First-principles data

Crystal & Space group & Case & Functional & Remark & Result \\
\hline
the gas-phase dissociation BMe2(NMe2) → BMe(NMe2) + CH3 & - & - & r2SCAN-D4//ωB97X-D3(BJ) & not checked against measurements & D_0 3.97 eV \\
zinc blende AlN with Ga on 50% of the cation sites & - & stress-free, one quasi-random Al24Ga24N48 cell & DFT-LDA & not checked against measurements & relative energy (wurtzite phase = 0) 21.2 meV per formula unit \\
2H-tungsten diselenide & - & lithium dopant on a tungsten site (LiW) & HSE06 hybrid DFT & - & lower end of the stable charge-state range -2 e \\
a-InGaZnO$_{4}$ at a low density of 4.75 g/cm³ & - & O atom (bonded to 1 In, 1 Ga and 2 Zn at 1.84 to 2.20 Å), defect-free, quenched sample 1 & r2SCAN with semicore states & such values missed their lab check; a learned potential made the glass & C_Q(¹⁷O) 4.37 MHz \\
CH$_{4}$(a) → CH$_{3}$(a) + H(a) on Al$_{3}$Sc(111)-Al/Sc & - & - & r2SCAN+rVV10//rev-vdW-DF2 & the same calculation in rev-vdW-DF2 missed its lab check & forward barrier E$_{a}$,fwd, referenced to the adsorbed reactant 1.45 eV; transition-state level on the energy profile, with the gas-phase reactant as zero 1.25 eV \\
rutile-type TiO$_{2}$–ZrO$_{2}$ superlattice with (101) interfaces & - & 2 and 1 cation planes in turn, stress-free, space group P21/c, the ideal rutile cell's axes, single domain at 0 K and fixed strain & DFT-LDA & the same calculation in r2SCAN+rVV10 missed its lab check; the rutile cell can't hold a distortion that may lower it; undoped rutile TiO2 comes out much too soft & static relative permittivity ε$_{r}$ (lowest principal value) 78.8; intermediate principal static dielectric constant 129; largest eigenvalue of the static dielectric tensor 135 \\
2H-WSe2 (P63/mmc) with N on 6.25% of the Se sites (2.0×10²¹ cm⁻³) & - & bulk layered crystal, periodic array of neutral dopants, at the undoped r2SCAN+rVV10 lattice, no spin-orbit coupling & LAK on r2SCAN+rVV10 geometries & not checked against measurements; its carriers are neither clearly free nor bound; the valence band edge is ill-defined & calculated centre of gravity of the impurity band in the band gap above the top of the valence band 0.09 eV; calculated low-energy edge of the impurity band in the forbidden gap, measured from the VB top -0.38 eV; calculated E$_{max}$(in-gap impurity band) − E$_{v}$ 1.05 eV; occupied fraction of the impurity-derived gap states 50 %; N character of the in-gap impurity band 10 %; projection of the in-gap impurity band onto the atoms adjacent to N 62 % \\
the aqueous cleavage of the Si-O bond of Si(OSiH3)2(CH3)-OSiH3 (a cluster model of a low-k organosilicate) by OH⁻ & - & 3 further explicit waters, etchant at 1 mol/L, associative path & r2SCAN-D4/SMD//B3LYP-D4 & this method missed its lab check & G$_{rel}$ of the reactant complex (RC) at 25 °C, with the infinitely separated reactants set to zero 39.0 kJ mol⁻¹; ΔG$_{TS1}$ relative to the sum of the isolated reactants (Si–O bond making, T = 25 °C) 55.1 kJ mol⁻¹; ΔG(separated reactants → intermediate adduct) at 25 °C 26.0 kJ mol⁻¹; Gibbs free energy change ΔG on going from the separated reactants to the second TS (Si–O scission) at 25 °C 39.5 kJ mol⁻¹; ΔG of the product complex vs. separated reactants (25 °C) -7.8 kJ mol⁻¹ \\
amorphous indium gallium zinc oxide with an atomic ratio of In:Ga:Zn = 3:1:1 & - & O atom (bonded to 2 In and 1 Ga; 3.98 Å from the defect) at interstitial H (charge -1; as H on metal; nearest metals Zn at 1.7 Å, In at 1.9 Å, In at 3.0 Å, In at 3.3 Å and Ga at 3.4 Å) & r2SCAN meta-GGA & not checked against measurements; a learned potential made the glass; usually not the lowest form at this charge; without the cell's charged background, about 0.2 eV higher per unit of positive charge; with the core hole its sign may differ & initial-state oxygen 1s core-electron binding energy minus its mean value in the film without defects -0.41 eV; initial-state O 1s core-level binding energy shift relative to the same atom in the defect-free structure 0.04 eV \\
bare NiAl(110) & - & Ni atom (in C3NiO3; bonded to 3 C, and to 2 Ni and Al of the surface) of reacted Ni(CO)4 (split into C3NiO3 (on Al and Ni) and CO (on Ni)), coverage 1.08 per nm² & r2SCAN ΔSCF on r2SCAN+rVV10 geometries & not checked against measurements; other products may be lower; less sure for a transition metal in a compound & Ni 2p3/2 BE shift from Ni with 4 bonded C neighbors in Ni(CO)$_{4}$ vapor (WF of the adsorbate-free surface added) -3.22 eV; Ni 2p3/2 binding-energy shift excluding final-state relaxation, with the pre-adsorption surface work function added (reference: Ni bonded to 4 C in gas-phase Ni(CO)$_{4}$) -0.87 eV; final-state (FS) term of the Ni 2p3/2 CLS (ref. Ni bound to 4 C in Ni(CO)$_{4}$ gas, adsorbate-free surface WF added) -2.35 eV \\
Si-terminated IrSi(011) bearing a CHC adlayer (axes b < a < c) & - & 1.57 nm² cell & rev-vdW-DF2 & not checked against measurements; the surface itself rearranges; lies above a mixture of thinner and denser layers in rev-vdW-DF2 & average formation energy per adsorbed species at 6.4 per square nanometre, relative to CH$_{4}$ and H$_{2}$ in the gas phase 3.63 eV; average formation energy per adsorbed species at 11.4 per square nanometre, relative to CH$_{4}$ and H$_{2}$ in the gas phase 3.97 eV \\
regular Si-O bonding site near the all-amorphous interface of HfO$_{2}$ on SiO$_{2}$ & - & 1.3 Å into the amorphous SiO2 from interface 1, total charge 0, reaction: Si-O + H2 → Si-H + H-O & HISS & one path at one site in one model; not checked against measurements & energy of the reaction-path starting point relative to the neutral site and H$_{2}$ at infinite separation 0.07 eV; E$_{TS}$ − E(site⁰) − E(H$_{2}$, gas) 4.22 eV \\
*SiCl$_{3}$ → *SiCl$_{2}$ + *Cl over W(110) & - & - & rev-vdW-DF2 & - & transition-state Si–Cl bond length for the bond being broken 2.35 angstrom; imaginary frequency of the transition state (magnitude, rigid slab) 54 cm^-1; Bader charge on the adsorbate in the transition state (net) -0.65 e; ZPE correction to E$_{a}$,fwd -0.01 eV \\
gaseous Ru(MeCp)H & - & name: hydrido(methylcyclopentadienyl)ruthenium & ωB97M-V without VV10//ωB97X-D3(BJ) & - & molecular dipole moment 2.34 D \\
an isolated pair of neutral S and Sn atoms & - & lowest electronic state found, relative to the separate atoms & scalar-relativistic PBE0 & not checked against measurements & E$_{int}$ at R = 0.6 Å 864.3 eV; E$_{int}$ at R = 0.7 Å 518.9 eV; E$_{int}$ at R = 0.8 Å 312.1 eV; E$_{int}$ at R = 0.9 Å 193.8 eV; E$_{int}$ at R = 1 Å 124.6 eV; E$_{int}$ at R = 1.1 Å 81.99 eV \\
rutile titanium dioxide & P4$_{2}$/mnm & tungsten dopant on a titanium site (WTi), charge +1, spin 1/2, about D2h symmetry, nucleus: Ti with 6 O at 1.93 to 1.99 Å, 2.98 Å from the atom with the most spin, mean of 2 alike & DD-PBE0 on HSE06 geometries & hardly checked against measurements for such a metal & isotropic HFCC of titanium-47 -6.96 MHz; ⁴⁷Ti anisotropic hyperfine coupling b (A∥ = a + 2b) -0.63 MHz \\
unsupported 5-cation-layer Hf$_{0.5}$Zr$_{0.5}$O$_{2}$ (-111) slab cleaved from the monoclinic P21/c phase & - & Hf and Zr in alternate planes, with 1 H2O taken up on each face per 44 Å² cell & r2SCAN+rVV10 & not checked against measurements; sensitive to the arrangement of H & cation layer 1–2 spacing (numbering from the higher-E$_{vac}$ side) 3.159 angstrom; cation layer 2–3 spacing (numbering from the higher-E$_{vac}$ side) 3.162 angstrom; cation layer 3–4 spacing (numbering from the higher-E$_{vac}$ side) 3.161 angstrom; cation layer 4–5 spacing (numbering from the higher-E$_{vac}$ side) 3.156 angstrom \\
antipolar orthorhombic (Pbca) ZrO2 with Er on 12.5% of the cation sites and compensating vacancies on 3.12% of the O sites & - & stress-free, one quasi-random Zr28Er4O62 cell & r2SCAN+rVV10 & - & average Bader charge of Er 2.21 e; average Bader charge of Zr 2.68 e; average Bader charge of O -1.35 e \\
PdLi$_{3}$ & Fm-3m & r2SCAN structure & HSE06 hybrid DFT & - & ρ₀ × λ, isotropic constant electron mean free path 13.3 ×10⁻¹⁶ Ω m² \\
niobium trialuminide & I4/mmm & Al lattice sites left vacant at random, D022 structure, 12.0 per 100 lattice sites, or 16% of the Al sites & LDA on PBEsol geometries & the lattice partly rebuilt itself on relaxing; a cell changed shape, which a film might not allow; not fully relaxed & N(E$_{F}$) 0.51 states/(eV atom) \\
C & Fd-3m & ordered alloy with Sn on 1 of 16 C sites, neutral C15Sn cell of symmetry F-43m, in tension along [111], other stresses relaxed & r2SCAN meta-GGA & - & σ$_{true}$ (tension, ε = 1%) 5.42 GPa; σ$_{true}$ (tension, ε = 2.5%) 11.8 GPa; σ$_{true}$ (tension, ε = 3.8%) 15.1 GPa; σ$_{true}$ (tension, ε = 4.4%) 16.0 GPa; σ$_{true}$ (tension, ε = 5%) 16.4 GPa; σ$_{true}$ (tension, ε = 5.6%) 16.4 GPa \\
gaseous GaCl3(PH3) & - & name: trichloro(phosphine)gallium & ωB97M-V//ωB97X-D3(BJ) & - & Ga(4s) character of the attached electron's orbital after anion fragmentation 36 %; Cl(3p) character of the attached electron's orbital after anion fragmentation 34 %; Ga(4p) character of the attached electron's orbital after anion fragmentation 23 %; excess-electron orbital weight outside the occupied shells of the isolated atoms (dissociated anion) 6 %; root-mean-square radius of the orbital occupied by the excess electron in the dissociated anion 2.0 angstrom \\
SiGe cluster model Ge(SiH$_{3}$)(OH)$_{2}$-H undergoing Ge-H oxidation by aqueous HO$_{2}$⁻ & - & 3 further explicit waters, etchant at 1 mol/L, an alternative to the lowest path found, multistep oxidation & r2SCAN-D4/SMD//B3LYP-D4 & this method missed its lab check; ωB97M-V's barriers for Ge and SiGe are far above those from measured etch rates & effective activation Gibbs energy at 25 °C (maximum rise above the lowest preceding minimum, reactants included) 56.1 kJ mol⁻¹ \\
gas-phase dissociative electron attachment e⁻ + acnac → CH3NCCHC(O)CH3⁻ + CH3 & - & parent molecule: the neutral radical of the 4-methylamino-3-penten-2-onato ligand & B2GP-PLYP-D3(BJ)//ωB97X-D3(BJ) & not checked against measurements & reaction threshold energy from thermochemistry at 0 K 1.12 eV \\